Simulation summary

Formula, Case, Theory, Remark, Result
free-standing wurtzite (P6_3mc) ZnO(0001) slab with 6 cation layers, "(2×2) cell, F⁻(ads) on the + face, H⁺(ads) on the − face, 3 of each per 36 Å²", r²SCAN+rVV10, "not checked against measurements; unsure, as the film's gap is nearly or fully closed in r2SCAN+rVV10; includes the effect of the field from its faces' net charge", "surface excess energy per unit area relative to the parent crystal and gaseous HF at 0 K, averaged over both sides 0.697 J/m²; 0 K formation energy E_form relative to wurtzite bulk (P63mc) and HF(g) 131.1 meV per cation"
a free-standing (100) film of 6 cation layers cut from non-polar orthorhombic (Pbcn) ZrO2, "indexed on a 5.0 × 5.6 × 5.2 Å cell, in-plane lattice relaxed, with areas as cut, bare", PBEsol on r²SCAN+rVV10 geometries, "not checked against measurements; the Pbcn crystal isn't quite a minimum; the film left that phase as it relaxed, and what it became depends on the search", "surface excess energy per unit area relative to the parent crystal, averaged over both sides 0.990 J/m²; total energy relative to the bulk m-phase (P21/c) 459.1 meV per cation; magnitude of the vacuum potential step across the slab 0.00 eV"
a free-standing (101) film of 8 cation layers cut from polar orthorhombic (Pca21) HfO2, "polar axis c, with 3 HF taken up on each face per 36 Å² cell", one-shot HSE06 on r²SCAN+rVV10 orbitals and geometries, not checked against measurements; includes the effect of the field from its faces' net charge; it may have no barrier to the lower form; only metastable, "surface excess energy per unit area relative to the parent crystal and gaseous HF at 0 K, averaged over both sides -0.614 J/m²; relative energy (references: bulk monoclinic P21/c and free HF, 0 K) -102.4 meV per cation"
a free-standing (0001) film of 6 cation layers cut from wurtzite (P63mc) AlN, "2×2 cell, with 1 × (Cl⁻ added on the positive face and H⁺ added on the negative face) per 33 Å² cell, faces named by its polarization as cut", r²SCAN on r²SCAN+rVV10 geometries, "not checked against measurements; the film left that phase as it relaxed, and what it became depends on the search", "surface excess energy per unit area relative to the parent crystal and gaseous HCl at 0 K, averaged over both sides 1.582 J/m²; 0 K formation energy E_form relative to wurtzite bulk (P63mc) and HCl(g) 274.2 meV per cation"
free-standing (111) slab of polar orthorhombic (Pca21) Hf0.5Zr0.5O2 with 5 cation layers, "polar c axis, alternate Hf and Zr layers, O-rich positive face and O-poor negative face, 1 O²⁻ added and 1 O²⁻ removed respectively per 45 Å² cell", r²SCAN on r²SCAN+rVV10 geometries, not checked against measurements; includes the effect of the field from its faces' net charge, "surface excess energy per unit area relative to the parent crystal, averaged over both sides 1.434 J/m²; total energy relative to the bulk m-phase (P21/c) 460.7 meV per cation; (E − E_bare)/N for N charge pairs placed on the film's surfaces 0.113 eV"